B3LYP run on rokühnite (H₄FeO₂Cl₂), ε = +3% along [001], all other strain components zero (remark: doubtful) finished: theoretical band gap = 3.37 eV